First-principles data

Calculations on Lu_Zr in monoclinic ZrO2 (x_Lu = 25%) with AM05 yield a net spin magnetic moment per cell of 0.986 μ_B and a largest on-site spin moment of 0.230 μ_B.

Calculations on Li_Pb in PbTi3O7 (lead titanium oxide) (P2_1/m, #11) (substitution level 1/4) with DFT-PBEsol (remark: doubtful) yield a net spin magnetic moment per cell of 0.334 μ_B and a largest on-site spin moment of 0.052 μ_B.